First-principles data

Compound & Space group & System & Method & Remark & Result \\
\hline
a-InGaZnO (In:Ga:Zn = 5:1:6) & - & O atom (neighbours Zn at 1.90 Å (which has 4 O), Zn at 2.01 Å (5 O), In at 2.06 Å (5 O); 3.16 Å from the defect) at an O vacancy holding one H (charge -1; as H on metal; the missing O was bonded to 3 In and 1 Zn; nearest metals Zn at 1.7 Å, In at 1.9 Å, In at 2.7 Å, Zn at 3.1 Å and In at 3.2 Å) & LAK ΔSCF on r2SCAN geometries & not checked against measurements; a learned potential made the glass; metals trap two of the electrons, and in HSE06 such forms are almost never as stable as charge +1; without the cell's charged background, about 0.2 eV higher per unit of positive charge & core-level O 1s binding-energy shift (relative to its element's mean in the defect-free film) -0.99 eV \\
a-InZnO (In:Zn = 1:2) & - & O atom (neighbours Zn at 1.90 Å (which has 5 O), Zn at 1.99 Å (5 O), In at 2.12 Å (6 O), In at 2.27 Å (5 O)), pristine, quenched model 7 & LAK ΔSCF on r2SCAN geometries & not checked against measurements; a learned potential made the glass & core-level O 1s binding-energy shift (relative to its element's mean in the defect-free film) 0.00 eV \\
fluorinated wurtzite ZnO(0001), with 5.6 bridging F per nm² & - & O atom (in C2H3O2; bonded to C, and to Zn of the surface; one of 2 alike) of reacted acetic acid (split into C2H3O2 (on Zn) and H (on F)), coverage 0.92 × 10¹⁴ cm⁻² & PBEsol ΔSCF on r2SCAN+rVV10 geometries & not checked against measurements; the slab has an unscreened polarization field; other products may be lower & core-level O 1s binding-energy shift (relative to O bonded to C in gaseous AcOH) -1.01 eV \\
SiO$_{2}$/GaN stack with interfaces on the polar GaN faces & - & O atom (bonded to 2 Si at 1.72 to 1.80 Å and 1 Ga at 1.96 Å; 0.8 Å from the defect's centre; 1.4 Å into the amorphous SiO2 from the interface at the N face (000-1) of GaN) at an O vacancy (charge +2; 1.7 Å into the amorphous SiO2 from the interface at the N face (000-1) of GaN) in a stack & HSE06 ΔSCF & atoms' shifts narrowly missed their lab check; one small model of the interface; atoms move off their sites & core-level O 1s binding-energy shift (relative to the same atom without the defect) 3.85 eV \\
a-InGaZnO (In:Ga:Zn = 1:1:2) & - & O atom (neighbours Ga at 1.80 Å (which has 4 O), Ga at 1.87 Å (4 O), In at 2.13 Å (6 O); 2.96 Å from the defect) at an O vacancy holding one H (charge +1; as H on metal; the missing O was bonded to 1 Ga and 3 Zn; nearest metals Zn at 1.8 Å, Zn at 1.8 Å, Zn at 2.2 Å, Ga at 2.7 Å and Zn at 3.3 Å) & r2SCAN ΔSCF & not checked against measurements; a learned potential made the glass; without the cell's charged background, about 0.2 eV higher per unit of positive charge & core-level O 1s binding-energy shift (relative to its element's mean in the defect-free film) 0.88 eV \\
a-InGaO (In:Ga = 1:2) & - & O atom (neighbours Ga at 1.86 Å (which has 4 O), Ga at 1.88 Å (4 O), In at 2.10 Å (6 O); 2.23 Å from the defect) at an O vacancy (charge 0; the missing O was bonded to 3 In and 1 Ga; nearest metals In at 1.7 Å, Ga at 2.1 Å, In at 2.3 Å, In at 2.4 Å and Ga at 3.0 Å) & r2SCAN ΔSCF & not checked against measurements; a learned potential made the glass & core-level O 1s binding-energy shift (relative to its element's mean in the defect-free film) 0.61 eV \\
a-InZnO (In:Zn = 2:1) & - & O atom (of a hydroxyl; neighbours Zn at 1.91 Å (which has 4 O), In at 2.30 Å (6 O); H at 0.976 Å; 0.98 Å from the defect) at interstitial H (charge +1; as a hydroxyl; nearest metals Zn at 2.4 Å, In at 2.6 Å, In at 2.8 Å, In at 2.9 Å and In at 3.0 Å) & r2SCAN ΔSCF & a learned potential made the glass; the structure isn't a minimum in HSE06; without the cell's charged background, about 0.2 eV higher per unit of positive charge & core-level O 1s binding-energy shift (relative to its element's mean in the defect-free film) 1.27 eV \\
m-ZrO$_{2}$ & - & Cu$_{\mathrm{Zr}}$, charge -1, atom: O with 1 Cu at 1.82 Å and 2 Zr at 2.06 to 2.19 Å, 1.8 Å from the defect & PBEsol ΔSCF on r2SCAN geometries & such values missed their lab check; the ground state's spin is unsure; less sure, as charge may have moved towards the hole & core-level O 1s binding-energy shift (relative to the same site in the perfect crystal) -0.16 eV; core-level O 1s binding-energy shift (relative to the mean over O's sites in the perfect crystal) -0.38 eV \\
monoclinic HfO$_{2}$ & P2$_{1}$/c, monoclinic & Cu$_{\mathrm{i}}$–La$_{\mathrm{Hf}}$ complex, charge +2, atom: O with 1 Cu at 1.80 Å, 2 Hf at 2.18 to 2.25 Å and 1 La at 2.46 Å, 1.8 Å from the defect & HSE06 ΔSCF on r2SCAN geometries & such values missed their lab check & core-level O 1s binding-energy shift (relative to the same site in the perfect crystal) 1.21 eV; core-level O 1s binding-energy shift (relative to the mean over O's sites in the perfect crystal) 0.95 eV \\
a-HfO$_{2}$ on a-SiO$_{2}$ & - & O atom (bonded to 1 H at 0.97 Å and 2 Hf at 2.13 to 2.23 Å; bonded to the added H; 2.2 Å into the amorphous HfO2 from the interface) at interstitial H (charge +1; 1.3 Å into the amorphous HfO2 from the interface) in a stack & HSE06 ΔSCF & atoms' shifts narrowly missed their lab check; one small model of the interface; includes a wider rearrangement of the stack & core-level O 1s binding-energy shift (relative to the mean line inside the amorphous HfO2 without the defect) 2.26 eV \\
hexagonal La$_{2}$O$_{3}$ & - & Zr$_{\mathrm{La}}$–N$_{\mathrm{O}}$ complex, charge 0, on the O site with 4 La at 2.37 to 2.45 Å, atom: O with 1 Zr at 2.05 Å and 3 La at 2.46 to 2.61 Å, 2.0 Å from the defect & HSE06 ΔSCF on r2SCAN geometries & such values missed their lab check & core-level O 1s binding-energy shift (relative to the same site in the perfect crystal) 0.47 eV; core-level O 1s binding-energy shift (relative to the mean over O's sites in the perfect crystal) 0.60 eV \\
hexagonal GeO$_{2}$ & - & V$_{\mathrm{O}}$–Hf$_{\mathrm{Ge}}$ complex, charge +2, atom: O with 3 Ge at 1.87 to 1.93 Å, 1.9 Å from the defect & HSE06 ΔSCF on r2SCAN geometries & such values missed their lab check & core-level O 1s binding-energy shift (relative to the perfect crystal) 2.44 eV \\
silanol-terminated SiO$_{2}$ (α-cristobalite, (101) face) with 4.9 single ≡Si–OH sites per nm² & - & O atom (in CH3O3Zn; bonded to 2 O) of the adsorbed product of the step O-ZnMe* + O3 → O-Zn(OOOMe)* (earlier: ZnMe2 binds at O-H and loses Me as CH4), coverage 0.61 × 10¹⁴ cm⁻² & r2SCAN ΔSCF on r2SCAN+rVV10 geometries & not checked against measurements; the product may have lower forms; less sure, as electrons probably drifted into a level that the hole pulls down & core-level O 1s binding-energy shift (relative to O bonded to 2 O in gaseous O3) -6.84 eV; final-state (screening) part of the O 1s shift (relative to O bonded to 2 O in gaseous O3) -2.02 eV \\
beta-Ga$_{2}$O$_{3}$ & C2/m, monoclinic & Cl$_{\mathrm{O}}$–Be$_{\mathrm{Ga}}$ complex, charge 0, on the Ga site with 4 O at 1.84 to 1.87 Å and the O site with 3 Ga at 1.84 to 1.94 Å, atom: O with 1 Be at 1.63 Å and 3 Ga at 2.04 to 2.06 Å, 1.6 Å from the defect & HSE06 ΔSCF on r2SCAN geometries & such values missed their lab check & core-level O 1s binding-energy shift (relative to the same site in the perfect crystal) -0.39 eV; core-level O 1s binding-energy shift (relative to the mean over O's sites in the perfect crystal) -0.28 eV \\
amorphous In-Zn oxide (In:Zn = 5:1) & - & O atom (neighbours In at 2.11 Å (which has 5 O), In at 2.16 Å (5 O), In at 2.18 Å (6 O), In at 2.49 Å (6 O); 3.35 Å from the defect) at an O vacancy with one H 2.8 Å away (charge -1; as H on metal; the missing O was bonded to 2 In and 1 Zn; the metals nearest to the vacant site are In at 1.8 Å, Zn at 1.9 Å, In at 2.5 Å, Zn at 2.7 Å and In at 3.6 Å) & HSE06 ΔSCF on r2SCAN geometries & not checked against measurements; a learned potential made the glass; it may ionize in a larger cell; metals trap two of the electrons, and in HSE06 such forms are almost never as stable as charge +1; without the cell's charged background, about 0.2 eV higher per unit of positive charge & core-level O 1s binding-energy shift (relative to its element's mean in the defect-free film) -0.19 eV \\
ordered Hf$_{0.5}$Zr$_{0.5}$O$_{2}$ & Pc, monoclinic & Ta$_{\mathrm{Hf}}$–Si$_{\mathrm{Hf}}$ complex, polar orthorhombic phase, Hf and Zr in alternate (001) planes, charge -1, atom: O with 1 Ta at 1.93 Å, 2 Zr at 2.12 to 2.22 Å and 1 O at 2.44 Å, 1.9 Å from the defect & PBEsol ΔSCF on r2SCAN geometries & such values missed their lab check & core-level O 1s binding-energy shift (relative to the same site in the perfect crystal) -0.61 eV; core-level O 1s binding-energy shift (relative to the mean over O's sites in the perfect crystal) -0.38 eV \\
bixbyite In2O3 & Ia-3 & Mg on In's site next to W on In's site, charge +2, on the In site with 6 O at 2.18 Å and the In site with 6 O at 2.13 to 2.23 Å, atom: O with 1 W at 1.85 Å and 2 In at 2.29 to 2.42 Å, 1.9 Å from the defect & HSE06 ΔSCF on r2SCAN geometries & such values missed their lab check & core-level O 1s binding-energy shift (relative to the perfect crystal) 1.64 eV \\
a-GaZnO (Ga:Zn = 5:1) & - & O atom (neighbours Ga at 1.83 Å (which has 4 O), Ga at 1.93 Å (5 O), Ga at 1.94 Å (5 O)), pristine, quenched model 8 & r2SCAN ΔSCF & not checked against measurements; a learned potential made the glass & core-level O 1s binding-energy shift (relative to its element's mean in the defect-free film) -0.31 eV \\
amorphous In-Ga oxide (In:Ga = 1:5) & - & O atom (neighbours Ga at 1.83 Å (which has 4 O), Ga at 1.89 Å (5 O), In at 2.14 Å (5 O)), defect-free, quenched sample 4 & LAK ΔSCF on r2SCAN geometries & not checked against measurements; a learned potential made the glass & core-level O 1s binding-energy shift (relative to its element's mean in the defect-free film) -0.09 eV \\
a-Al$_{2}$O$_{3}$ on a-In$_{3}$GaZn$_{2}$O$_{8}$ & - & O atom (bonded to 1 Zn at 1.90 Å and 2 In at 1.99 to 2.08 Å; 2.9 Å from the defect's centre; 1.5 Å into the amorphous In3GaZn2O8 from the interface) at an O vacancy with added 2 H (charge +4; 2.3 Å into the amorphous In3GaZn2O8 from the interface) in a stack & PBEsol ΔSCF on HSE06 geometries & atoms' shifts narrowly missed their lab check; one small model of the interface; includes a wider rearrangement of the stack; an unsure alignment; the passivant doesn't stay bonded at the defect; the defect has rebonded away from its first site & core-level O 1s binding-energy shift (relative to the same atom without the defect) 0.38 eV; initial-state part of the O 1s shift (relative to the same atom without the defect) 0.30 eV; final-state (screening) part of the O 1s shift (relative to the same atom without the defect) 0.08 eV \\
a-InZnO (In:Zn = 1:5) & - & O atom (neighbours Zn at 1.95 Å (which has 4 O), Zn at 2.02 Å (4 O), Zn at 2.03 Å (4 O), Zn at 2.34 Å (3 O); 2.5 Å from the defect) at an O vacancy holding one H (charge -1; as H on metal; the missing O was bonded to 1 In and 3 Zn; nearest metals Zn at 1.7 Å, Zn at 1.9 Å, In at 2.1 Å, Zn at 2.6 Å and Zn at 2.9 Å) & r2SCAN ΔSCF & not checked against measurements; a learned potential made the glass; it may ionize in a larger cell; metals trap two of the electrons, and in HSE06 such forms are almost never as stable as charge +1; without the cell's charged background, about 0.2 eV higher per unit of positive charge & core-level O 1s binding-energy shift (relative to its element's mean in the defect-free film) -0.56 eV \\
rhombohedral perovskite LaAlO$_{3}$ & - & V$_{\mathrm{Al}}$–Si$_{\mathrm{Al}}$ complex, charge -2, atom: O with 1 Si at 1.71 Å and 4 La at 2.46 to 2.72 Å, 1.7 Å from the defect & HSE06 ΔSCF on r2SCAN geometries & such values missed their lab check & core-level O 1s binding-energy shift (relative to the perfect crystal) -0.41 eV \\
a-HfO$_{2}$ on a-In$_{2}$O$_{3}$ & - & O atom (bonded to 2 In at 2.06 to 2.32 Å and 1 Hf at 2.21 Å; 2.3 Å from the defect's centre; 1.2 Å into the amorphous In2O3 from the interface) at an O vacancy with 2 N in place of 2 O beside it (charge +2; 0.6 Å into the amorphous In2O3 from the interface) in a stack & PBEsol ΔSCF on HSE06 geometries & atoms' shifts narrowly missed their lab check; one small model of the interface; includes a wider rearrangement of the stack & core-level O 1s binding-energy shift (relative to the mean line inside the amorphous In2O3 without the defect) 0.33 eV; initial-state part of the O 1s shift (relative to the mean line inside the amorphous In2O3 without the defect) 0.43 eV; final-state (screening) part of the O 1s shift (relative to the mean line inside the amorphous In2O3 without the defect) -0.10 eV \\
bare Ge(100), with buckled dimers (p(2×2)) & - & O atom (bonded to C, and to Ge of the surface; accepting an H bond from O) of intact adsorbed hexafluoroacetylacetone (enol), coverage 0.78 per nm² & HSE06 ΔSCF on r2SCAN+rVV10 geometries & not checked against measurements & core-level O 1s binding-energy shift (relative to O bonded to C in gaseous Hhfac) -2.44 eV \\